First-principles data

ZnCrV2 (space group P4/mmm); r2SCAN meta-GGA; interband ε_2 averaged over 800–2500 nm 45
Sn4Sr3 (space group Cmcm); r2SCAN meta-GGA; interband ε_2 averaged over 800–2500 nm 19
ZrAgB (space group Cmcm); r2SCAN meta-GGA; interband ε_2 averaged over 800–2500 nm 24
NiThI (space group C2/m); r2SCAN+rVV10; interband ε_2 averaged over 800–2500 nm 12